When Ge3TeSe2 (Pnma, orthorhombic) is calculated with r²SCAN+rVV10, the calculated VBM–CBM gap is 0.8 eV.